{"formula": "Σ5(310) grain boundary in molybdenum with oxygen segregated to interstitial site 1", "xc": "LDA (CP2K, on a learned potential's structure, transmission mesh ang: 130)", "GB resistance-area product (RA) [fΩ m²]": 0.977}